the aqueous cleavage of the Al-N bond of AlCl2(H2O)-NHAl(OH)2(H2O) (a cluster model of AlN) by water (3 further explicit waters, in pure water, hydrolysis) was studied in ωB97M-V/C-PCM//B3LYP-D4 (remark: this method missed its lab check; the metal has fewer neighbors than in many solids, so may react far more easily than its film; the metal may hold too few waters; ωB97M-V's barriers on metals are below measured ones; forms with a further bridge, which can be much lower, were left out), where its free energy of activation ΔG_act (25 °C, max. rise from reactants or any prior minimum) equals 67.2 kJ mol⁻¹ and its lg(k/s⁻¹) per bond from Eyring theory in pure H2O at 25 °C equals 1.0. Within LC-ωPBE-D3(BJ)/SMD//B3LYP-D4, the aqueous cleavage of the Si-O bond of Si-OH at a corner of the cage Si4O6, whose other corners bear H (a cluster model of SiO2) by water (3 further explicit waters, in pure water, associative path) (remark: this method missed its lab check) is found to have a free energy of activation ΔG_act (25 °C, max. rise from reactants or any prior minimum) of 46.0 kJ mol⁻¹ and a lg(k/s⁻¹) per bond from Eyring theory in pure H2O at 25 °C of 4.7. Within ωB97M-V/C-PCM//B3LYP-D4, Ge–O bond cleavage in Ge(SiH3)3-OH (a cluster model of SiGe) by H3PO4 in aqueous solution (3 additional explicit water molecules, 1 M etchant, direct pathway without adduct formation) (remark: this method missed its lab check) is found to have a free energy of activation ΔG_act (25 °C, max. rise from reactants or any prior minimum) of 58.5 kJ mol⁻¹ and a log10 of the per-bond transition state theory rate in s⁻¹ at 25 °C in 1 M etchant of 2.6. Within PBE0-D3(BJ)/SMD//B3LYP-D4, the aqueous cleavage of the Si-O bond of Si(OH)2F-OSiH3 (a cluster model of SiO2) by H3PO4 (2 further explicit waters, etchant at 1 mol/L, associative path) (remark: this method missed its lab check) is found to have a free energy of activation ΔG_act (25 °C, max. rise from reactants or any prior minimum) of 51.9 kJ mol⁻¹ and a log10 of the per-bond transition state theory rate in s⁻¹ at 25 °C in 1 M etchant of 3.7. Within r2SCAN-D4/SMD//B3LYP-D4, the aqueous-phase reaction of H3PO4 with SiH3–NHSiH3 (hydrogen-rich nitride or polysilazane cluster model) that breaks the Si–N bond (3 extra explicit H2O, [etchant] = 1 M, associative pathway) (remark: this method missed its lab check; rough, as its top isn't a saddle; ωB97M-V's Si-N barriers are far below those from measured etch rates) is found to have a free energy of activation ΔG_act (25 °C, max. rise from reactants or any prior minimum) of 52.7 kJ mol⁻¹ and a log10 of the per-bond transition state theory rate in s⁻¹ at 25 °C in 1 M etchant of 3.6. aqueous Ge-Ge bond oxidation with H2O2 as the oxidant in the Ge(SiH3)2(OH)-GeH3 cluster used to model SiGe (3 additional explicit water molecules, 1 M etchant, stepwise oxidation, alternative to the lowest pathway found) was studied in r2SCAN-D4/SMD//B3LYP-D4 (remark: this method missed its lab check; ωB97M-V's barriers for Ge and SiGe are far above those from measured etch rates), where its free energy of activation ΔG_act (25 °C, max. rise from reactants or any prior minimum) equals 115.8 kJ mol⁻¹. the aqueous cleavage of the Zn-O bond of Zn(OH)(H2O)2-OGa(OH)2(H2O) (a cluster model of an oxide of In, Ga, Zn or Sn, such as IGZO or ITO) by HF with H3O⁺ (explicit solvation by 3 extra waters, 1 molar etchant in preassociated form, bond from metal to entering group formed first) was studied in PBE0-D3(BJ)/SMD//B3LYP-D4 (remark: this method missed its lab check; the metal has fewer neighbors than in many solids, so may react far more easily than its film; the metal may hold too few waters; ωB97M-V's barriers on metals are below measured ones; forms with a further bridge, which can be much lower, were left out), where its free energy of activation ΔG_act (25 °C, max. rise from reactants or any prior minimum) equals 29.1 kJ mol⁻¹ and its common logarithm of the transition-state theory (TST) rate per bond per second with 1 molar pre-associated etchant at 25 °C equals 7.7. the rupture of the Si–N linkage upon OH⁻ attack on SiF3–N(SiH3)2 (a molecular model of silicon nitride) in aqueous media (explicit solvation by 4 further H2O, 1 mol dm⁻³ etchant, associative mechanism as an alternative to the lowest route found) was studied in ωB97M-V/C-PCM//B3LYP-D4 (remark: this method missed its lab check; rough, as a constrained structure stands in for a saddle; ωB97M-V's Si-N barriers are far below those from measured etch rates), where its free energy of activation ΔG_act (25 °C, max. rise from reactants or any prior minimum) equals 82.7 kJ mol⁻¹. the aqueous Si(OH)F2-GeH3 + F⁻ reaction (Si–Ge cleavage, SiGe cluster model) (3 extra explicit H2O, [etchant] = 1 M, associative pathway) was studied in ωB97M-V/SMD//B3LYP-D4 (remark: this method missed its lab check; ωB97M-V's barriers for Ge and SiGe are far above those from measured etch rates), where its free energy of activation ΔG_act (25 °C, max. rise from reactants or any prior minimum) equals 50.5 kJ mol⁻¹, its log10 of the per-bond transition state theory rate in s⁻¹ at 25 °C in 1 M etchant equals 3.9 and its log10 of the bimolecular Eyring rate constant per bond (L mol⁻¹ s⁻¹, 25 °C, dilute limit) equals 5.9. the aqueous cleavage of the Si-N bond of Si(NH2)2(OH)-NHSiH3 (a cluster model of silicon nitride) by water (no further explicit waters, etchant at 1 mol/L, associative path) was studied in LC-ωPBE-D3(BJ)/SMD//B3LYP-D4 (remark: this method missed its lab check; probably overstates the barrier, as another protonated group would leave first; ωB97M-V's Si-N barriers are far below those from measured etch rates), where its free energy of activation ΔG_act (25 °C, max. rise from reactants or any prior minimum) equals 97.3 kJ mol⁻¹ and its lg(k/s⁻¹) per bond from Eyring theory in pure H2O at 25 °C equals -4.2. the reaction Si(SiH3)F2-SiH3 + HF2⁻ (Si-Si cleavage, aqueous, Si cluster model) (1 additional explicit water molecule(s), etchant 1 mol/L, associative pathway) was studied in ωB97M-V/SMD//B3LYP-D4 (remark: this method missed its lab check; with so few waters the barrier may be far off), where its free energy of activation ΔG_act (25 °C, max. rise from reactants or any prior minimum) equals 54.0 kJ mol⁻¹, its log10 of the per-bond transition state theory rate in s⁻¹ at 25 °C in 1 M etchant equals 3.3 and its log10 of the bimolecular Eyring rate constant per bond (L mol⁻¹ s⁻¹, 25 °C, dilute limit) equals 4.1. Within r2SCAN-D4/SMD//B3LYP-D4, the aqueous cleavage of the Ge-O bond of Ge(OH)F2-OSiH3 (a cluster model of SiGe's oxide) by HF with H3O⁺ (3 further explicit waters, etchant at 1 mol/L, its parts already together, an alternative to the lowest path found, associative path) (remark: this method missed its lab check; rough, as a constrained structure stands in for a saddle) is found to have a free energy of activation ΔG_act (25 °C, max. rise from reactants or any prior minimum) of 53.8 kJ mol⁻¹. Within ωB97M-V/C-PCM//B3LYP-D4, aqueous scission of the Si-Si bond in SiF2-Si by HF2⁻ together with NH4⁺ on the edge of a 10-atom silicon cage terminated with H, a cluster model of Si (100) (microsolvated by 3 additional H2O, c(preassociated etchant) = 1 mol/L, associative path) (remark: this method missed its lab check) is found to have a free energy of activation ΔG_act (25 °C, max. rise from reactants or any prior minimum) of 54.1 kJ mol⁻¹ and a common logarithm of the transition-state theory (TST) rate per bond per second with 1 molar pre-associated etchant at 25 °C of 3.3. Within DLPNO-CCSD(T)/CBS//B3LYP-D4 plus ωB97M-V/SMD solvation, Si–Si bond scission in SiH2(OH)-SiH3 (Si cluster model) by aqueous F⁻ in the presence of NH4⁺ (microsolvated by 3 additional H2O, c(preassociated etchant) = 1 mol/L, associative path) (remark: this method missed its lab check) is found to have a free energy of activation ΔG_act (25 °C, max. rise from reactants or any prior minimum) of 64.8 kJ mol⁻¹ and a common logarithm of the transition-state theory (TST) rate per bond per second with 1 molar pre-associated etchant at 25 °C of 1.4. Within ωB97M-V/SMD//B3LYP-D4, the aqueous cleavage of the Si-O bond of Si(OH)3-OB(OH)3⁻ (a cluster model of borosilicate glass) by HO2⁻ (keeping its O-O bond) (3 further explicit waters, etchant at 1 mol/L, an alternative to the lowest path found, associative path) (remark: this method missed its lab check; continuum solvation is poor at so high a charge) is found to have a free energy of activation ΔG_act (25 °C, max. rise from reactants or any prior minimum) of 65.1 kJ mol⁻¹. Ge–Se bond oxidation in GeH2(OH)-SeGeH3 (GeSe cluster model) by aqueous H2O2 (3 additional explicit water molecules, 1 M etchant, stepwise oxidation, alternative to the lowest pathway found) was studied in ωB97M-V/SMD//B3LYP-D4 (remark: this method missed its lab check; probably too high, as this functional overestimates saddles with a long O-O bond), where its free energy of activation ΔG_act (25 °C, max. rise from reactants or any prior minimum) equals 148.4 kJ mol⁻¹. Within ωB97M-V/C-PCM//B3LYP-D4, the aqueous cleavage of the Si-Si bond of Si(OH)3-SiH2BH3⁻ (a cluster model of boron-doped silicon) by HF2⁻ (explicit solvation by 3 further H2O, 1 mol dm⁻³ etchant, associative mechanism as an alternative to the lowest route found) (remark: this method missed its lab check; continuum solvation is poor at so high a charge) is found to have a free energy of activation ΔG_act (25 °C, max. rise from reactants or any prior minimum) of 122.6 kJ mol⁻¹. Within ωB97M-V/SMD//B3LYP-D4, the aqueous cleavage of the Si-O bond of SiF3-OSiH3 (a cluster model of SiO2) by H3PO4 with H3O⁺ (3 further explicit waters, etchant at 1 mol/L, its parts already together, associative path) (remark: this method missed its lab check; rough, as its top isn't a saddle) is found to have a free energy of activation ΔG_act (25 °C, max. rise from reactants or any prior minimum) of 60.8 kJ mol⁻¹ and a common logarithm of the transition-state theory (TST) rate per bond per second with 1 molar pre-associated etchant at 25 °C of 2.1. Within LC-ωPBE-D3(BJ)/SMD//B3LYP-D4, the breaking of the Zr-O bond in a cluster model of ZrO2, Zr(OH)3-OZr(OH)3, on reaction with OH⁻ in the aqueous phase (no explicit water beyond the model, etchant concentration 1 mol·L⁻¹, hydrolysis mechanism) (remark: this method missed its lab check; the metal has fewer neighbors than in many solids, so may react far more easily than its film; the metal may hold too few waters; with so few waters the barrier may be far off; ωB97M-V's barriers on metals are below measured ones; forms with a further bridge, which can be much lower, were left out) is found to have a free energy of activation ΔG_act (25 °C, max. rise from reactants or any prior minimum) of 82.3 kJ mol⁻¹ and a log10 of the per-bond transition state theory rate in s⁻¹ at 25 °C in 1 M etchant of -1.6. H2O2-driven scission of the Hf–O bond of Hf(OH)3–OY(OH)2(H2O), a cluster model of doped or mixed HfO2, in aqueous solution without O–O scission (explicit solvation by 3 further H2O, 1 mol dm⁻³ etchant, mechanism in which the metal first coordinates the new ligand) was studied in ωB97M-V/C-PCM//B3LYP-D4 (remark: this method missed its lab check; the metal has fewer neighbors than in many solids, so may react far more easily than its film; the metal may hold too few waters; ωB97M-V's barriers on metals are below measured ones; forms with a further bridge, which can be much lower, were left out), where its free energy of activation ΔG_act (25 °C, max. rise from reactants or any prior minimum) equals 66.8 kJ mol⁻¹ and its log10 of the per-bond transition state theory rate in s⁻¹ at 25 °C in 1 M etchant equals 1.1. Within ωB97M-V/SMD//B3LYP-D4, HF-induced Si–N bond scission at the SiF2-NH unit of the silicon nitride model ring SiF2NH(SiH2NH) in water (explicit solvation by 3 further H2O, 1 mol dm⁻³ etchant, associative mechanism as an alternative to the lowest route found) (remark: this method missed its lab check; ωB97M-V's Si-N barriers are far below those from measured etch rates) is found to have a free energy of activation ΔG_act (25 °C, max. rise from reactants or any prior minimum) of 38.0 kJ mol⁻¹. Within LC-ωPBE-D3(BJ)/SMD//B3LYP-D4, the wet-chemical oxidation of the Si-H bond in a Si(SiH3)2F-H cluster representing silicon by aqueous ClO⁻ (microsolvated by 3 additional H2O, c(etchant) = 1 mol/L, oxidation in multiple steps) (remark: this method missed its lab check; only the oxidant's O transfer was searched, and its Cl transfer may be much faster) is found to have a free energy of activation ΔG_act (25 °C, max. rise from reactants or any prior minimum) of 77.2 kJ mol⁻¹ and a log10 of the per-bond transition state theory rate in s⁻¹ at 25 °C in 1 M etchant of -0.7. the aqueous oxidation of the Ge-Ge bond of GeH2(OH)-GeH3 (a cluster model of germanium) by ClO⁻ (3 further explicit waters, etchant at 1 mol/L, multistep oxidation) was studied in ωB97M-V/C-PCM//B3LYP-D4 (remark: this method missed its lab check; only the oxidant's O transfer was searched, and its Cl transfer may be much faster; ωB97M-V's barriers for Ge and SiGe are far above those from measured etch rates), where its free energy of activation ΔG_act (25 °C, max. rise from reactants or any prior minimum) equals 83.3 kJ mol⁻¹ and its log10 of the per-bond transition state theory rate in s⁻¹ at 25 °C in 1 M etchant equals -1.8. Si–Ge oxidation by ClO⁻(aq) in SiGe modeled as the SiH2(OH)-GeH3 cluster (3 additional explicit water molecules, 1 M etchant, stepwise oxidation, alternative to the lowest pathway found) was studied in ωB97M-V/SMD//B3LYP-D4 (remark: this method missed its lab check; only the oxidant's O transfer was searched, and its Cl transfer may be much faster; ωB97M-V's barriers for Ge and SiGe are far above those from measured etch rates), where its free energy of activation ΔG_act (25 °C, max. rise from reactants or any prior minimum) equals 41.6 kJ mol⁻¹.